Li2BaO(O2) (P4/mmm) was studied in r2SCAN, where its magnetization M equals 0.0 Bohr magnetons per atom. OsB$_3$ (P$\bar{6}$m2) was studied in r2SCAN, where its magnetization M equals 0.0 Bohr magnetons per atom. Au$_4$V (I4/m) was studied in PBE, where its magnetization M equals 0.0 Bohr magnetons per atom. In the lab, it shows a saturation moment per atom of 0.2 μB (approximate, one of several experimental values). Within r2SCAN, Li2CrMoS4 (P2/c) is found to have a magnetization M of 0.0 Bohr magnetons per atom.